DFT results

Within DFT-r2SCAN, a Zn atom (bonded to 4 O; 2.54 Å from the defect) at interstitial H (charge -1; as a hydroxyl; nearest metals Zn at 2.5 Å, In at 2.7 Å, In at 2.7 Å, In at 2.9 Å and Ga at 3.1 Å) in a-In–Ga–Zn–O with cation ratio In:Ga:Zn = 4:2:3 (remark: not checked against measurements; a learned potential made the glass; it may ionize in a larger cell; metals trap two of the electrons, and in HSE06 such forms are almost never as stable as charge +1; without the cell's charged background, about 0.2 eV higher per unit of positive charge; with the core hole its sign may differ) is found to have an initial-state zinc 1s core-electron binding energy minus its mean value in the film without defects of 0.22 eV and an initial-state Zn 1s core-level binding energy shift relative to the same atom in the defect-free structure of -0.09 eV.
Er on C's site in 4H-SiC (4H polytype, quasi-cubic (k) C site, charge +2, 1 unpaired electron, Er relaxed off the site, no free-carrier scattering, 1e20 defects/cm³, 300 K, relaxation-time approximation) was studied in r²SCAN + T-matrix and Boltzmann transport (remark: this method missed its lab check on dopants that give free carriers; the defect's scattering is probably a little low; leaves out scattering by the defect's spin or reorientation), where its 50% accumulation frequency of the lattice thermal conductivity equals 2.6 THz and its MFP below which phonons contribute 50% of the lattice thermal conductivity equals 110 nm.
Within HSE06-D3(BJ)//r²SCAN+rVV10, the reaction Y* + SiCl4(g) → [1 Si in Y's place, with 1 Cl adsorbed]* + YCl3(g) at a top Y atom (originally bonded to 5 O) on pristine bixbyite Y<sub>2</sub>O<sub>3</sub>(111) surface (A = 1.94 nm² per surface cell) (remark: not checked against measurements) is found to have a conversion-step reaction energy (negative = exothermic) of -1.82 eV.
Within binary-encounter-Bethe (BEB) theory on Hartree-Fock orbitals with an ωB97M-V threshold, gaseous ZrCpH2 (name: (cyclopentadienyl)dihydridozirconium) (remark: not checked against measurements; Hartree-Fock's electronic state may differ from DFT's) is found to have a k<sub>ion</sub> (Maxwellian electrons, k<sub>BT</sub> = 2 eV) of 1.2e-15 m³/s, a k<sub>ion</sub> (Maxwellian electrons, k<sub>BT</sub> = 3 eV) of 6.4e-15 m³/s, a k<sub>ion</sub> (Maxwellian electrons, k<sub>BT</sub> = 5 eV) of 3.2e-14 m³/s and a k<sub>ion</sub> (Maxwellian electrons, k<sub>BT</sub> = 10 eV) of 1.3e-13 m³/s.
Within ωB97M-V/SMD//B3LYP-D4, the aqueous oxidation of the Ge-H bond of Ge(GeH3)2(OH)-H (a cluster model of germanium) by peracetic acid (3 further explicit waters, etchant at 1 mol/L, one-step oxidation) (remark: this method missed its lab check; the change with temperature is unreliable; B3LYP-D4 and ωB97M-V disagree, so the saddle may be misplaced; probably too high, as this functional overestimates saddles with a long O-O bond; ωB97M-V's barriers for Ge and SiGe are far above those from measured etch rates) is found to have an effective activation Gibbs energy at 80 °C (maximum rise above the lowest preceding minimum, reactants included) of 124.2 kJ/mol and a lg(k/s⁻¹) per bond from Eyring theory at 80 °C and c(etchant) = 1 mol/L of -5.5.
Within transition-state theory with Eckart tunneling on PW6B95-D3(BJ)//ωB97X-D3(BJ), SiHCl<sub>3</sub> + HCOOH → SiCl<sub>3</sub>OCHO + H<sub>2</sub> (gas-phase protonolysis) (remark: the same calculation in ωB97M-V missed its lab check on rates) is found to have a log10 of the high-pressure-limit rate constant (cm³ molecule⁻¹ s⁻¹) at 100 °C of -28.0, a log10 of the high-pressure-limit rate constant (cm³ molecule⁻¹ s⁻¹) at 200 °C of -25.2, a log10 of the high-pressure-limit rate constant (cm³ molecule⁻¹ s⁻¹) at 300 °C of -23.3 and a log10 of the high-pressure-limit rate constant (cm³ molecule⁻¹ s⁻¹) at 400 °C of -21.9.
Within r²SCAN+rVV10, the Cu(110) surface carrying 16.7 adsorbed oxygen atoms per nm², with no termination before adsorption (A = 0.72 nm² per surface cell) (remark: a rebuilt layer, which a real surface needn't reach; r2SCAN+rVV10's magnetism here may be an artefact) is found to have a mean QTAIM (Bader) atomic charge in the starting surface, surface Cu subsequently bonded to 2 added O of 0.00 e, an avg. Bader partial charge, surface Cu carrying 2 added O, after modification of 0.58 e, an avg. Cu-Cu back bond length, surface before modification, intact bonds, surface Cu with 2 added O of 2.499 Å and a mean interatomic distance along intact Cu–Cu back bonds in the modified surface, for surface Cu binding 2 added O of 2.634 Å.
Within transition-state theory on r²SCAN+rVV10, (1-ethyl-1,4-cyclohexadiene)(ethylbenzene)ruthenium adsorbed on a-Al<sub>2</sub>O<sub>3</sub> (7.2 OH/nm²) (1.11 nm² periodic slab, gas held at 10 Pa) (remark: not checked against measurements; one patch of a glass that a learned potential made; the slab has a lower form) is found to have a log₁₀ of the equilibrium fractional surface coverage of the undissociated molecule at 250 °C, reactions excluded of -3.9.
polar orthorhombic (Pca21) HfO2 with La on 6.25% of the cation sites and F on 3.12% of the anion sites (stress-free, one quasi-random Hf30La2O62F2 cell) was studied in DFT-PBEsol, where its tr(ε^S)/3 (static, relative) equals 23.0, its ε<sub>11</sub>^S (static, a = long axis) equals 20.2, its b-axis static k value at fixed strain equals 25.2 and its static dielectric tensor component ε<sub>33</sub> at fixed strain, with 3 along the polar axis c equals 23.7.
The reaction aniline → NHPh* + H* (by N-H scission, opening one of the surface's Si-O bonds) on hydroxylated SiO<sub>2</sub>(101) in the α-cristobalite phase with 4.9 single (Q³) silanol sites per nm² (slab cell with a surface area of 1.63 nm²) was studied in r²SCAN+rVV10 (remark: not checked against measurements), where its energy change of reaction from isolated reactants to adsorbed products equals 0.70 eV.
Within HSE06-D3(BJ)//r²SCAN+rVV10, the etch step (*Si)Si(OH)3 + H2O(g) + H2O(g) → *SiH + H2O(g) + Si(OH)4(g) (H2O breaking the last Si-Si back bond, with a second H2O as the proton's relay; once the site has reacted with 2 H2O) on (111)-oriented silicon in which every top surface atom carries one H atom (1.15 nm² slab model) (remark: its k-points omit Γ, so the gap may be too wide; may include the relief of strain in an etched pit) is found to have a theoretical E<sub>LUMO</sub> − E<sub>HOMO</sub> of the reacted thin slab (surface states counted, any gas product removed) of 1.93 eV, a vacuum-referenced energy of the slab's highest occupied state after reaction and desorption of any volatile product of -5.30 eV and a bottom of the slab's unoccupied states relative to vacuum at the end of the step, with any evolved gas removed of -3.38 eV.
Within HSE06 (relaxed in HSE06), hydrogen interstitial (H_i) in amorphous Ga-Zn oxide with Ga:Zn = 1:5 (model 2 (150 atoms/cell), Fermi level at E<sub>C</sub>, reservoir ½H<sub>2</sub>) (remark: a learned potential made the glass; the activation energy is too high, to judge by measurements) is found to have a formation plus migration energy for long-range diffusion, from the lowest-energy site, charge state +1 of 0.47 eV.
Within RPBE//r²SCAN+rVV10, the reaction Mo(CO)6 → Mo(CO)5* + CO (neutral ligand's displacement) on hydroxylated m-HfO<sub>2</sub>(-111) (2.3 terminal OH nm⁻², 2.3 bridging OH nm⁻²) (lateral cell area of 1.31 nm²) (remark: not checked against measurements; the barrier may be largely the molecule's release from another site) is found to have a transition-state energy relative to the separated reactants of 1.90 eV and a reverse activation barrier measured from the adsorbed final state of 0.12 eV.
Within DD-PBE0 on HSE06 geometries, Ge at the Ti position in anatase TiO<sub>2</sub> (space group I4<sub>1</sub>/amd) (charge +1, spin 1/2, about Cs symmetry, nucleus: O with 1 Ge at 1.88 Å and 2 Ti at 1.93 to 2.04 Å, 2.64 Å from the atom with the most spin, mean of 2 alike) is found to have a ¹⁷O Fermi contact term of -6.86 MHz, a ¹⁷O anisotropic hfi parameter (A∥ − a)/2 of -8.25 MHz, a ¹⁷O quadrupole coupling constant of -3.77 MHz and a Voronoi spin population of the atom of 0.047 electrons.
Within ωB97M-V//ωB97X-D3(BJ), gaseous SiF2(NH3) (name: amminedifluorosilicon) (remark: not checked against measurements) is found to have a vertical ionization energy of 8.84 eV and an adiabatic ionisation potential (AIP) of 8.13 eV.
CH3CH2CH2 adsorbed on Co(0001) was studied in rev-vdW-DF2, where its total net Bader charge summed over the adsorbate atoms equals -0.32 e, its work-function difference between the surface with and without the adsorbate, one adsorbate per 0.85 nm² equals -0.90 eV and its wavenumber of the stiffest harmonic adsorbate mode equals 3015 cm-1.
Within binary-encounter-Bethe (BEB) theory on Hartree-Fock orbitals with an ωB97M-V threshold, gaseous GeCl(OEt) (name: chloro(ethoxo)germanium) (remark: not checked against measurements) is found to have a k<sub>ion</sub> (Maxwellian electrons, k<sub>BT</sub> = 2 eV) of 2.4e-16 m³/s, a k<sub>ion</sub> (Maxwellian electrons, k<sub>BT</sub> = 3 eV) of 2.2e-15 m³/s, a k<sub>ion</sub> (Maxwellian electrons, k<sub>BT</sub> = 5 eV) of 1.6e-14 m³/s and a k<sub>ion</sub> (Maxwellian electrons, k<sub>BT</sub> = 10 eV) of 8.6e-14 m³/s.
Within HSE06 on r²SCAN geometries, amorphous silicon oxycarbide with 9% C and without H, containing one interstitial Na atom (total charge +1, sample mean over the set of cells) (remark: not checked against measurements; the glass is a bond-switching model) is found to have a barrier to diffuse 10 Å from its lowest-energy site of 0.57 eV.
A complex of Si at the In position and a H interstitial defect in bixbyite In<sub>2</sub>O<sub>3</sub> (charge +2, C1 symmetry, local vibrational mode: the 2nd highest of 7, a bend or wag of H across its bond to O) was studied in HSE06 at r²SCAN's lattice, where its harmonic wavenumber ν̃ equals 1009 cm-1.
Within B2GP-PLYP-D3(BJ)//ωB97X-D3(BJ), dissociative electron capture by BrF yielding Br⁻ + F in the gas phase (remark: not checked against measurements) is found to have a minimum energy thermochemically required for the reaction at 0 K of -0.84 eV.
Within r²SCAN+rVV10, a 4-atom tungsten nucleus on the clean TiC(100) surface (most favorable adsorption geometry found, cluster unreacted with the surface) (remark: this method missed its lab check; rests on an intact structure that is metastable against reacting with the surface) is found to have an energy to remove one atom from the cluster as an isolated adatom of 2.97 eV.
the gas-phase reaction MoCl5 + C6H5OH → Mo(OC6H5)Cl4 + HCl (second reactant: a molecular model of a phenolic hydroxyl; surface modeled: an oxidised carbon mask, or a resist) was studied in r²SCAN-D4//ωB97X-D3(BJ) (remark: not checked against measurements), where its enthalpy of activation at 298 K (doublet pathway, from separated reactants) equals -5.7 kJ/mol.
Within RPBE on rescaled PBEsol geometries, a free-standing 2.99 nm thick (110) film of CoAl (space group Pm-3m) (15 atomic layers, 300 K, current along [1-10]) (remark: not checked against measurements) is found to have a Sharvin conductance per width G<sub>Sh</sub>/W at a Fermi-level offset of -0.2 eV of 15.1 G₀/nm, a Sharvin conductance per width G<sub>Sh</sub>/W at a Fermi-level offset of -0.1 eV of 13.9 G₀/nm, a Sharvin conductance per width G<sub>Sh</sub>/W at a Fermi-level offset of +0.1 eV of 17.0 G₀/nm and a Sharvin conductance per width G<sub>Sh</sub>/W at a Fermi-level offset of +0.2 eV of 22.9 G₀/nm.
A native Ga interstitial in zinc blende GaP (space group F-43m) (charge 0, spin 1/2, about Cs symmetry, nucleus: P with 4 Ga at 2.36 to 2.38 Å, 3.45 Å from the atom with the most spin, mean of 2 alike) was studied in DD-PBE0 on HSE06 geometries (remark: this charge is never the stable one; the state is in doubt), where its Voronoi spin population of the atom equals 0.019 electrons.